First-principles data

DFT (r2SCAN) predicts that a Zn atom (bonded to 4 O; 3.19 Å from the defect) at an O vacancy holding two H (charge +2; as one H on metal and a hydroxyl; the missing O was bonded to 4 Zn; nearest metals Zn at 1.9 Å, Zn at 1.9 Å, Zn at 2.1 Å, Zn at 3.2 Å and Zn at 3.4 Å) in amorphous ternary oxide containing indium and zinc in a mole ratio of 1 to 3 (remark: not checked against measurements; a learned potential made the glass; without the cell's charged background, about 0.2 eV higher per unit of positive charge; with the core hole its sign may differ) has an initial-state ΔBE(Zn 1s) vs. the Zn mean in the defect-free film of 0.36 eV and a Zn 1s binding energy shift without final-state effects, relative to the same atom in the absence of the defect of 0.06 eV.
DFT (r2SCAN) gives a Zn atom (bonded to 4 O; 3.06 Å from the defect) at an O vacancy holding two H (charge 0; as two H on metals; the missing O was bonded to 1 Ga and 3 Zn; nearest metals Zn at 1.9 Å, Zn at 2.0 Å, Zn at 2.5 Å, Ga at 3.2 Å and Zn at 3.3 Å) in amorphous indium gallium zinc oxide with an atomic ratio of In:Ga:Zn = 2:1:3 (remark: not checked against measurements; a learned potential made the glass; with the core hole its sign may differ) an initial-state ΔBE(Zn 1s) vs. the Zn mean in the defect-free film of -0.15 eV and a Zn 1s binding energy shift without final-state effects, relative to the same atom in the absence of the defect of 0.09 eV.
DFT (r2SCAN) predicts that a Zn atom (bonded to 4 O; 2.34 Å from the defect) at an O vacancy (charge +2; the missing O was bonded to 1 In and 3 Zn; nearest metals Zn at 2.1 Å, Zn at 2.3 Å, In at 2.6 Å, Zn at 2.9 Å and Zn at 2.9 Å) in amorphous ternary oxide containing indium and zinc in a mole ratio of 1 to 2 (remark: not checked against measurements; a learned potential made the glass; without the cell's charged background, about 0.2 eV higher per unit of positive charge; with the core hole its sign may differ) has an initial-state ΔBE(Zn 1s) vs. the Zn mean in the defect-free film of 0.42 eV and a Zn 1s binding energy shift without final-state effects, relative to the same atom in the absence of the defect of 0.32 eV.
DFT (r2SCAN) gives a Zn atom (bonded to 4 O; 3.72 Å from the defect) at an O vacancy with one H 2.8 Å away (charge -1; as H on metal; the missing O was bonded to 3 Ga; the metals nearest to the vacant site are Ga at 1.5 Å, Ga at 1.6 Å, Ga at 2.5 Å, Zn at 3.3 Å and Zn at 3.7 Å) in amorphous ternary oxide containing gallium and zinc in a mole ratio of 1 to 2 (remark: not checked against measurements; a learned potential made the glass; metals trap two of the electrons, and in HSE06 such forms are almost never as stable as charge +1; without the cell's charged background, about 0.2 eV higher per unit of positive charge; with the core hole its sign may differ) an initial-state ΔBE(Zn 1s) vs. the Zn mean in the defect-free film of -0.29 eV and a Zn 1s binding energy shift without final-state effects, relative to the same atom in the absence of the defect of -0.28 eV.
DFT (r2SCAN) predicts that a Zn atom (bonded to 4 O; 3.30 Å from the defect) at an O vacancy with one H 2.6 Å away (charge -1; as H on metal; the missing O was bonded to 1 Ga and 2 Zn; the metals nearest to the vacant site are Zn at 1.4 Å, Zn at 1.5 Å, Zn at 1.8 Å, Ga at 2.5 Å and Zn at 2.9 Å) in amorphous Ga-Zn oxide (Ga:Zn = 1:5) (remark: not checked against measurements; a learned potential made the glass; it may ionize in a larger cell; metals trap two of the electrons, and in HSE06 such forms are almost never as stable as charge +1; without the cell's charged background, about 0.2 eV higher per unit of positive charge; with the core hole its sign may differ) has an initial-state ΔBE(Zn 1s) vs. the Zn mean in the defect-free film of -0.01 eV and a Zn 1s binding energy shift without final-state effects, relative to the same atom in the absence of the defect of 0.03 eV.
DFT (r2SCAN) predicts that a Zn atom (bonded to 5 O; 3.30 Å from the defect) at an O vacancy holding one H (charge -1; as H on metal; the missing O was bonded to 2 Ga and 1 Zn; nearest metals Ga at 1.6 Å, Zn at 1.7 Å, Ga at 1.9 Å, Ga at 2.9 Å and Zn at 3.4 Å) in amorphous indium gallium zinc oxide with an atomic ratio of In:Ga:Zn = 1:3:2 (remark: not checked against measurements; a learned potential made the glass; it may ionize in a larger cell; metals trap two of the electrons, and in HSE06 such forms are almost never as stable as charge +1; without the cell's charged background, about 0.2 eV higher per unit of positive charge; with the core hole its sign may differ) has an initial-state ΔBE(Zn 1s) vs. the Zn mean in the defect-free film of -0.15 eV and a Zn 1s binding energy shift without final-state effects, relative to the same atom in the absence of the defect of 0.06 eV.
DFT (r2SCAN) predicts that a Zn atom (bonded to 5 O; 3.91 Å from the defect) at an O vacancy holding one H (charge -1; as H on metal; the missing O was bonded to 2 Ga and 2 Zn; nearest metals Ga at 1.6 Å, Zn at 1.7 Å, Zn at 2.0 Å, Ga at 2.5 Å and Zn at 3.4 Å) in InGaZnO4 quenched into the amorphous state at 3 K ps⁻¹ (remark: not checked against measurements; a learned potential made the glass; it may ionize in a larger cell; metals trap two of the electrons, and in HSE06 such forms are almost never as stable as charge +1; without the cell's charged background, about 0.2 eV higher per unit of positive charge; with the core hole its sign may differ) has an initial-state ΔBE(Zn 1s) vs. the Zn mean in the defect-free film of -0.41 eV and a Zn 1s binding energy shift without final-state effects, relative to the same atom in the absence of the defect of -0.14 eV.
DFT (r2SCAN) gives a Zn atom (with a share of the trapped electrons; neighbours O at 1.85 and 2.10 Å; nearest metal Zn at 2.42 Å; 3.02 Å from the defect) at interstitial H (charge -1; as a hydroxyl; nearest metals Zn at 2.4 Å, Zn at 2.4 Å, In at 2.6 Å, Zn at 2.7 Å and In at 2.9 Å) in amorphous ternary oxide containing indium and zinc in a mole ratio of 1 to 5 (remark: not checked against measurements; a learned potential made the glass; it may ionize in a larger cell; metals trap two of the electrons, and in HSE06 such forms are almost never as stable as charge +1; without the cell's charged background, about 0.2 eV higher per unit of positive charge; with the core hole its sign may differ) an initial-state ΔBE(Zn 1s) vs. the Zn mean in the defect-free film of 1.01 eV and a Zn 1s binding energy shift without final-state effects, relative to the same atom in the absence of the defect of 1.42 eV.